When Fe$_5$Ni (P4/mmm) (-1.5% uniaxial strain along [001]) is calculated with HISS (remark: not the ground state), the average volume per atom is 12.3 A^3/atom. We ran DD-r²SCANH on Cs$_2$K$_2$P$_2$Zn (R$\bar{3}$m) and found that its computed electronic band gap is 2.22 eV. When AlInSe$_2$ (I4/mcm) is calculated with DFT (PBEsol), the heat of formation is -0.67 eV per atom. We ran r2SCAN meta-GGA on HgMgS$_2$ (P$\bar{4}$m2) (-3% uniaxial strain along [100]) and found that its unit cell dimension c is 5.843 Å, its density ρ is 4.989 g cm⁻³, its avg. NN distance r$_{NN}$ is 2.470 Å, its shortest center-to-vertex distance in the S coordination polyhedron is 2.437 Å, its maximum distance from S to its first-shell neighbors is 2.565 Å and its ⟨ε$_⊥$⟩ is 1.111 %. We ran MGGAC on Nb$_2$O$_6$Pb (C2/m) and found that its electron effective mass m* is 1.03 m_0. When MgAu3 (I4/mmm) is calculated with HISS, the computed electronic band gap is 0.00 eV. We ran r2SCAN meta-GGA on Ag$_2$Cu$_3$Pt (P$\bar{3}$m1) and found that its heat of formation is 0.03 eV per atom. We ran rVV10 on PtSe$_6$Sn$_2$ (R$\bar{3}$) and found that its heat of formation is -0.35 eV per atom. When Ag$_4$In$_3$La$_2$Zn (Amm2) is calculated with HSE06 hybrid DFT (remark: doubtful: this method may have relaxed the cell to another structure than the given one), the average volume per atom is 24.0 A^3/atom. When BaGa$_2$Mg$_4$Pb (P4/mmm) is calculated with PET-OMAD-S (machine-learned potential), the G$_H$ is 25.24 GPa, the VRH-averaged elastic modulus E is 62.00 GPa, the stiffness matrix element C11 is 67.39 GPa, the stiffness matrix element C12 is 20.44 GPa, the stiffness matrix element C13 is 25.54 GPa and the stiffness matrix element C33 is 64.37 GPa. When zinc-blende BeSe (F-43m) (+1.2% biaxial strain in the (111) plane) is calculated with CAM-B3LYP, the lowest optical-branch frequency at the BZ center (negative for an imaginary mode) is 488.7 cm⁻¹. When CsRb2At3 (P-3m1) (-0.5% biaxial strain in the (0001) plane) is calculated with MS0, the average volume per atom is 57.6 A^3/atom. We ran DFT-LDA on F$_6$YZr (Fm$\bar{3}$m) and found that its computed electronic band gap is 0.00 eV. We ran DFT (PBEsol) on BeMgTe$_3$Zn (P3m1) and found that its Debye temperature (elastic) is 223.9 K. When La2YLuO6 (P-6m2) is calculated with MS0, the heat of formation is -3.47 eV per atom. We ran PET-OMAD-S (machine-learned potential) on CaInPd$_2$ (P4/mmm) and found that its G$_H$ is 25.51 GPa, its VRH-averaged elastic modulus E is 70.04 GPa, its highest zone-center phonon frequency of the computed cell is 248.2 cm⁻¹, its mixing enthalpy with respect to Pm$\bar{3}$m CaPd and Pm$\bar{3}$m InPd is -66.54 meV atom⁻¹, its Poisson's ratio (Voigt–Reuss–Hill average) is 0.373 and its isotropic aggregate V$_P$ is 3.895 km s⁻¹. We ran SOGGA on Hf$_2$S$_6$Se$_2$SnZr (Cm) (remark: doubtful: it includes the strain energy of another functional's geometry) and found that its heat of formation is -1.18 eV per atom. We ran r²SCAN+D3(BJ) on AlAsGa$_2$InP$_3$ (Pm) (remark: doubtful: it includes the strain energy of another functional's geometry) and found that its mixing enthalpy with respect to Amm2 InGa$_3$P$_3$As and Amm2 InAl$_3$P$_3$As is -0.935 meV atom⁻¹. We ran r²SCAN+D3(BJ) on C$_4$F$_{12}$P$_2$ (P$\bar{1}$) (at 1.5 GPa) and found that its lowest optical-branch frequency at the BZ center (negative for an imaginary mode) is 29.72 cm⁻¹. When Mg$_2$PtSi$_2$ (P4/mbm) is calculated with r²SCAN+SOC, the computed electronic band gap is 0.00 eV. We ran MACE-MPA-0 (machine-learned potential) on CaGe (Cmcm) (remark: without LO-TO splitting) and found that its top zone-centre optical mode is 211 cm⁻¹. We ran RS-DDH on AuClCs$_3$I$_2$Rb (Pm) and found that its computed electronic band gap is 5.17 eV. When Cl$_6$InSeTl (I$\bar{4}$) is calculated with r2SCAN meta-GGA (remark: doubtful), the direction-averaged hole mass m$_h$ (harmonic mean) is 5.602 m_0. When Cs$_5$CuO$_2$Te (P4/mmm) is calculated with GAM, the lowest optical-branch frequency at the BZ center (negative for an imaginary mode) is 30.33 cm⁻¹.